Simulation summary

breakdown of Ti(NH$_2$)Br$_4$ already adsorbed on N/Ti-terminated TiN(100) into TiBr$_4$* and NH$_2$* / optB88-vdW//rev-vdW-DF2 (remark: the same calculation in rev-vdW-DF2 missed its lab check) / E$_a$ from the adsorbed reactant 1.09 eV
O$_4$SiZr (No. 141), chlorine–vacancy complex (ClO–VO), at the energy minimum of the migration path / PBEsol (remark: not checked against measurements) / relaxation volume ΔV$_{rel}$ of the +3 charge state, Fermi energy at the valence band edge 9.7 Å^3 / V$_{rel}$ (q = +3, E$_F$ = CBM) 22.1 Å^3
Si$_3$N$_4$ (amorphous, 4.3 NH$_2$/nm² and 4.3 NH/nm²) with the adsorbate from Mo(cht)(CO)$_3$ → Mo(cht)(CO)$_2$* + CO, reaction Mo(cht)(CO)2* + H2 → MoH(CO)2(cht·H)*, 1.16 nm² supercell, gas pressure 10 Pa / transition-state theory on ωB97M-V//r2SCAN+rVV10 (remark: not checked against measurements; a lower path may exist; its edge-sharing tetrahedra may be unusually reactive; one patch of a glass that a learned potential made; the slab has a lower form) / log10(k/s⁻¹) from the adsorbed state at 250 °C 0.3
electron-induced loss of a singly charged sulfur cation from gas-phase MoS$_3$ leaving neutral MoS$_2$ and 2 free electrons / CCSD(T)//ωB97X-D3(BJ) (remark: not checked against measurements; some of this molecule's thresholds have a large triples correction) / 0 K thermochemical threshold energy 14.58 eV
a-In$_2$O$_3$, H atom (of a hydroxyl; nearest O at 0.967 and 2.33 Å; its O has In at 2.16 Å (which has 5 O), In at 2.33 Å (5 O), In at 2.34 Å (6 O)) at interstitial H (charge +1; as a hydroxyl; nearest metals In at 2.7 Å, In at 2.7 Å, In at 2.7 Å, In at 2.8 Å and In at 2.9 Å) / r2SCAN (remark: such values missed their lab check, which had only other elements; a learned potential made the glass) / C_Q(²H) 0.298 MHz / η (EFG) 0.03
Si substituting for Sc at the coincidence interface of Al3Sc(111) with N-terminated WC-type TaN(0001), one solute atom per 0.87 nm², matched at 1:4 surface cells, rotated by 0°, TaN strained by -1.6% and -1.6% / PBEsol (remark: the same calculation in r2SCAN missed its lab check; an idealized interface, with no sites tried inside the TaN; the conductor would break within itself first; the fracture surfaces are metastable) / Δ(2γ_int) per solute atom in the Rice-Wang model, solute on the Al$_3$Sc fracture surface (negative = embrittling) -0.22 eV
isolated In atom on substrate-free 1T-HfS$_2$ single layer with a cross-layer S vacancy pair on nearest-neighbour top and bottom sites / RPBE on r2SCAN+rVV10 geometries (remark: not checked against measurements; assumes that the spin changes freely) / through-plane migration barrier across the sheet from the landing site 2.13 eV
Cu(111) (clean surface), N atom (bonded to O, and to 3 Cu of the surface) of intact adsorbed NO, adsorbed at a surface density of 1.14 × 10¹⁴ per cm² / RPBE ΔSCF on r2SCAN+rVV10 geometries / N 1s core-level binding energy relative to E$_F$ (calibrated against one experimental peak) 399.27 eV
dissociation of adsorbed BH$_3$ into adsorbed BH$_2$ and H on O-precovered Mo(110) (8.0 O atoms per nm²), in-plane cell area 1.12 nm² / RPBE//rev-vdW-DF2 (remark: the layer rearranges into a higher form than its reference, and a lower one may exist) / E$_a$ from the adsorbed reactant 0.22 eV
dehydrated amorphous SiO$_2$ with strained, exposed Si sites and 1.4 free OH/nm², C atom (bonded to 3 H and C) of intact adsorbed BuSH, adsorbed at a surface density of 0.69 × 10¹⁴ per cm² / PBEsol ΔSCF on r2SCAN+rVV10 geometries (remark: not checked against measurements; one small patch, and a learned potential made the glass; the surface is metastable, as it has a lower form) / core-level C 1s binding-energy shift (relative to C bonded to 3 H and C in gaseous BuSH) -0.42 eV
gas-phase dissociation SiMe3(CF3) → SiMe3 + CF3 / r2SCAN-D4//ωB97X-D3(BJ) (remark: not checked against measurements) / 0 K bond dissociation energy 3.70 eV
polar orthorhombic (Pca21) Hf$_{0.5}$Zr$_{0.5}$O$_2$ with Ga on 12.5% of the cation sites and compensating vacancies on 3.12% of the O sites, (111)-oriented film at 0% biaxial strain, single Hf$_{14}$Zr$_{14}$Ga$_4$O$_{62}$ special quasirandom structure / LDA (remark: not checked against measurements) / cell length a 5.186 angstrom / b lattice parameter 4.962 angstrom / unit-cell parameter c 5.035 angstrom